Calculated properties

## ZnHfO3 (space group R3c)
PBEsol results
C33: 247.9 GPa
C44: 76.48 GPa
highest Γ-point phonon frequency of the simulation cell: 745.0 cm^-1
Hill-averaged Poisson ratio: 0.314
polycrystalline longitudinal sound velocity: 5.780 km/s
polycrystalline transverse sound velocity: 3.013 km/s

## LuScSi (space group I4/mmm)
PBEsol results
C33: 207.6 GPa
C44: 48.33 GPa
Hill-averaged Poisson ratio: 0.234
polycrystalline longitudinal sound velocity: 4.803 km/s
polycrystalline transverse sound velocity: 2.831 km/s
θD from elastic constants: 338.5 K

## Cd4SSeTe2 (space group P3m1)
PBEsol+D3(BJ) results
C33: 83.97 GPa
C44: 10.38 GPa
Hill-averaged Poisson ratio: 0.403
polycrystalline longitudinal sound velocity: 3.517 km/s
polycrystalline transverse sound velocity: 1.421 km/s
θD from elastic constants: 156.2 K

## Hf4ZrN4 (space group I4/m)
PBEsol results
C33: 434.1 GPa
C44: 110.6 GPa
Hill-averaged Poisson ratio: 0.271
polycrystalline longitudinal sound velocity: 5.753 km/s
polycrystalline transverse sound velocity: 3.226 km/s
θD from elastic constants: 457.5 K